Simulation summary

* β-Si3N4(0001) with 6.0 × 10¹⁴ cm⁻² OH and 6.0 × 10¹⁴ cm⁻² NH, reaction O-H* + butanal → O-(butanal·H)*, surface cell area 1.50 nm²: r²SCAN+rVV10 (remark: an unconfirmed saddle; the slab has a lower form) Bader charge of the reacting H atom at the transition state 0.49 e, Bader charge of the reacting C atom at the transition state 1.04 e
* Si-terminated Mo3Si(110) with an adlayer of O atoms, supercell area of 1.35 nm²: RPBE//rev-vdW-DF2 (remark: not checked against measurements; the surface itself rearranges; may be far too high, as forms that rebuild the surface were set aside) mean formation energy per adsorbate (17.0 per nm², against O2(g)) -2.50 eV
* InAl7N8 (Cm), Zr on Al's site, an ordered alloy, on the 4b site with 4 N neighbours at a mean 1.90 Å: DFT-r2SCAN Bader charge of the Zr atom (defect charge +1) 2.31 e
* BCl3 adsorbed at the bare (001) face of monoclinic HfO2, intact molecule, surface coverage 0.95 nm^-2: ωB97M-V//r²SCAN+rVV10 (remark: not checked against measurements; the surface is metastable, as it has a lower form; at best metastable, as a reacted form is lower in r2SCAN+rVV10; a bond of the surface opens) adsorption energy (negative if bound) -3.11 eV
* B1 MgO, substitutional zirconium impurity at the magnesium site, net charge +2 e: r²SCAN + T-matrix (remark: not checked against measurements; the defect's scattering is probably a little low; a weak resonance can come from the cell's size) resonant phonon-scattering frequency 5.1 THz
* dried amorphous SiO2, with strained, exposed Si and 1.4 free OH per nm², reaction SiH3Me → SiCH5* + H* (SiH3Me = methylsilane), 1.45 nm² cell: r²SCAN+rVV10 (remark: one patch of a glass that a learned potential made; the slab has a lower form) length of the new H-Si bond in the product 1.46 Å, length of the new Si-O bond in the product 1.65 Å
* (100)-oriented germanium with a bare surface of tilted dimers in p(2×2) periodicity, etch step Br2(g) → 2 Br (each on 1 Ge) (Br2 breaking its Br-Br bond), cell area 1.28 nm²: r²SCAN+rVV10 change in the cell's outward dipole (with the products adsorbed, from the surface before the step) -0.37 e Å
* near-interface As dangling bond back-bonded to three Ga atoms in HfO2/GaAs(110), 1.2 Å into the GaAs from interface 2, the lower (110) face of GaAs against HfO2, total charge +1, reaction: among the atoms of As-H + H on an anion, a step that breaks As-H and O-H and forms As-H and As-H: HSE06 + transition-state theory with a kT/h prefactor (remark: one path at one site in one model; a more direct path may be much lower; not checked against measurements) log10 of the zero-point-corrected forward rate per second (at 125 °C) -5.5, log10 of the zero-point-corrected forward rate per second (at 400 °C) 2.2
* Σ51 (551)[1-10] symmetric tilt grain boundary in fcc Rh: PBEsol + Landauer transport (remark: the same calculation in r2SCAN missed its lab check) specific resistance 0.418 fΩ m², mean electron reflection probability 48.9 %, Landauer conductance per area 1.169 ×10¹⁵ S/m²
* oxygen vacancy (V_O) in the vicinity of the SiO2/Si(111) interface, 1.0 Å inside amorphous SiO2 from interface 2, site with 2 bonds to Si, EF set at EV of Si, exchange with O2 molecules: DFT-r2SCAN (remark: one site in one model; not checked against measurements) formation energy (charge +1) 7.34 eV, formation energy (charge 0) 4.94 eV
* bare W(110) slab, reaction [C2H3O2]* + WCl5 → Cl* + [C2H3O2]WCl4* at a full inhibitor layer of acetic acid (bound by AcOH → C2H3O2* + ½ H2; 7.4 per nm²), less one molecule per cell,, surface cell area 1.48 nm²: optB88-vdW//r²SCAN+rVV10 (remark: not checked against measurements; a structure isn't fully relaxed; from a constrained structure, not a true saddle; the adsorbed precursor is ionized, so this holds only at about one per cell; the true top may be higher) activation barrier (from the adsorbed state) 2.21 eV
* cleavage of the MoF–OH bond in gas-phase MoF(OH): B2GP-PLYP-D3(BJ)//ωB97X-D3(BJ) (remark: not checked against measurements) bond dissociation energy at 0 K 4.24 eV